First-principles data

Within r²SCAN ΔSCF, an O atom (of a hydroxyl; neighbours Ga at 1.95 Å (which has 4 O), In at 2.29 Å (6 O); H at 0.974 Å; 0.97 Å from the defect) at interstitial H (charge -1; as a hydroxyl; nearest metals Ga at 2.4 Å, In at 2.5 Å, Zn at 2.6 Å, In at 2.7 Å and Zn at 2.7 Å) in a-InGaZnO4 model prepared by cooling at 270 K/ps (remark: a learned potential made the glass; it may ionize in a larger cell; metals trap two of the electrons, and in HSE06 such forms are almost never as stable as charge +1; includes a lasting rearrangement of the glass; without the cell's charged background, about 0.2 eV higher per unit of positive charge) is found to have a ΔEB(O 1s) with respect to the pristine-film O average of 1.47 eV. Within PBEsol, antipolar orthorhombic (Pbca) Hf0.5Zr0.5O2 doped with 12.5 cat.% Y, charge-compensated by oxygen vacancies on 3.12% of the O sites (zero stress, one Hf14Zr14Y4O62 special quasirandom structure (SQS)) (remark: not checked against measurements) is found to have an energy difference from the polar Pca2_1 phase, E − E(Pca2_1) of -0.6 meV per formula unit. Within HSE06, Cl-doped amorphous Ga-Zn-O (one Cl_O, Ga:Zn = 1:5) (replacing O that was bonded to Zn at 1.90, 1.95, 1.99 and 2.06 Å, Fermi energy at the conduction band edge, with respect to ½Cl2 and ½O2) (remark: a learned potential made the glass; not checked against measurements; one site in one model) is found to have a defect formation energy, q = +1 of 1.76 eV. Within ωB97X-D3(BJ), the transition state of the gas-phase ligand metathesis of TiF4 with BCl3 yielding TiClF3 and BCl2F (on the singlet potential energy surface) is found to have a length of the Ti-F bond being cleaved of 1.84 angstrom, a Mayer bond order of the breaking Ti–F bond of 0.65, a length of the B-Cl bond being cleaved of 1.83 angstrom, a Mayer bond order of the breaking B–Cl bond of 1.03, a r_Ti–Cl (forming bond) of 2.72 angstrom and a Mayer bond order of the developing titanium–chlorine bond of 0.34. The reaction Ge2H6(g) → GeH3* + GeH3* (dissociative adsorption; the two halves go to facing atoms of two dimer rows) at whichever two nearby dimer atoms give the lowest path (bare Ge and bare Ge) on clean Si(001)-2×1, with its top layer of Ge (2.36 nm² cell) was studied in HSE06-D3(BJ)//r²SCAN+rVV10 (remark: not checked against measurements), where its pre-reaction adsorption energy, negative when bound equals -0.81 eV, its energy change on going from the separated reactants to the product equals -1.65 eV and its energy of the product at the best site found, relative to the separated reactants equals -2.21 eV. Within harmonic transition-state theory on optB88-vdW//rev-vdW-DF2, the reaction Al(acac)(CH3)* → Al(acac)* + CH3* on Al/Ni-terminated NiAl(110) (acac: acetylacetonate) (remark: the same calculation in rev-vdW-DF2 missed its lab check on barriers) is found to have a base-10 logarithm of the forward reaction rate constant in s⁻¹ at 200 °C of 2.4, a base-10 logarithm of the forward reaction rate constant in s⁻¹ at 300 °C of 4.1, a base-10 logarithm of the forward reaction rate constant in s⁻¹ at 400 °C of 5.3 and a log10(k_rev/s⁻¹) at 300 °C, per site at unit coverages of 11.3. Within a collision-limit estimate on PBE0-D3(BJ), the gas-phase reaction [Y(iBu)3]2 → 2 Y(iBu)3 (remark: not checked against measurements) is found to have an upper bound on log10(k∞/s⁻¹) at 200 °C of -1.2, an upper bound on log10(k∞/s⁻¹) at 300 °C of 2.7 and an upper bound on log10(k∞/s⁻¹) at 400 °C of 5.4. gaseous OsBr3⁺ (triplet, cation of: osmium tribromide) was studied in PBE0-D3(BJ)//ωB97X-D3(BJ) (remark: the singlet is spin-contaminated, so the true gap is probably about twice this), where its singlet–triplet electronic energy gap (ES − ET) equals 0.31 eV.